According to GGA-PBE, neutral Pd_Ni in NiPdSi (#157) (27-atom host supercell) has a mean outward shift of the defect site's first shell of neighbours of 0.068 Å and a largest shift of a host atom of 0.081 Å.
According to GGA-PBE, neutral V_Nb (site 2 of 3) in ordered Ta0.5Nb0.5N (#6) (24-atom host supercell) has a mean outward shift of the defect site's first shell of neighbours of 0.103 Å and a largest shift of a host atom of 0.114 Å.
At the r²SCAN level, a neutral Cd-on-Te antisite (next to 3 Mg and 1 Zn) in MgCdZnTe3 (P3m1) (24-atom cell) shows a mean outward shift of the defect site's first shell of neighbours of 0.088 Å and a largest shift of a host atom of 0.132 Å.
According to GGA-PBEsol, neutral V_Pb (next to 5 S and 1 Se) in Pb2S3SeSn2 (#1) (32-atom host supercell) has a mean outward shift of the defect site's first shell of neighbours of 0.103 Å and a largest shift of a host atom of 0.172 Å.
According to GGA-PBEsol, neutral V_Si in ordered Ge0.5Si0.5O2 (#7) (24-atom host supercell) has a mean outward shift of the defect site's first shell of neighbours of -0.252 Å and a largest shift of a host atom of 0.733 Å.
At the GGA-PBEsol level, neutral V_Se (site 2 of 5) in Se5Te (#1) (30-atom host supercell) shows a mean outward shift of the defect site's first shell of neighbours of 0.047 Å and a largest shift of a host atom of 0.416 Å.
At the GGA-PBE level, neutral V_P (next to 3 Al and 1 Ga) in Al7As4GaP4 (#25) (32-atom host supercell) shows a mean outward shift of the defect site's first shell of neighbours of -0.176 Å and a largest shift of a host atom of 0.291 Å.
According to r2SCAN+D3(BJ), neutral V_Zr in beta-INZr (24-atom host supercell) has a mean outward shift of the defect site's first shell of neighbours of 0.193 Å and a largest shift of a host atom of 0.210 Å.
At the GGA-PBEsol level, neutral V_Cd in ordered Cd0.25Zn0.75O (#156) (32-atom host supercell) shows a mean outward shift of the defect site's first shell of neighbours of 0.033 Å and a largest shift of a host atom of 0.185 Å.
According to PBE+D3(BJ), neutral S_Mo (site 2 of 3) in ordered W0.25Mo0.75S2 (#25) (24-atom host supercell) has a mean outward shift of the defect site's first shell of neighbours of 0.018 Å and a largest shift of a host atom of 0.054 Å.
According to r²SCAN, neutral V_Sc in InO3Sc (#148) (40-atom host supercell) has a mean outward shift of the defect site's first shell of neighbours of 0.216 Å and a largest shift of a host atom of 0.289 Å.
According to GGA-PBE, neutral V_Zn in ordered ZnS0.5Se0.5 (#21) (+0.75% biaxial strain in the (110) plane (cubic {100}), 32-atom supercell) has a mean outward shift of the defect site's first shell of neighbours of -0.059 Å and a largest shift of a host atom of 0.144 Å.